Simulation summary

[DD-RSH-CAM] alpha-Ga₄GeO₈ (C2/m, #12), Ga_Ge (remark: further charges may be stable): zero phonon line (electron capture at charge 0) = 3.67 eV, relaxation energy (electron capture at charge 0) = 1.53 eV, mean phonon energy (electron capture at charge 0) = 54 meV, lower bound on the Huang Rhys factor (electron capture at charge 0) = 28.0, classical barrier to nonradiative capture (electron capture at charge 0) = 0.76 eV, emission peak if radiative (electron capture at charge 0) = 2.15 eV